Simulation summary

Formula	Symmetry	Case	Method	Result
hcp Ir	P63/mmc	(10-10) surface, 11.8 Å film	vdW-DF-C09	mean density of states in a window of roughly ±0.2 eV centred on EF 1.367 states/eV per atom
Ta₂O₅ (tantalum pentoxide)	-	film, in (010) orientation,, ca. 13 Å thick	DFT-PBEsol	a-axis length 3.848 Å; b lattice parameter 3.875 Å; mean nearest-neighbour distance 1.926 Å; thickness between the outermost atoms 10.98 Å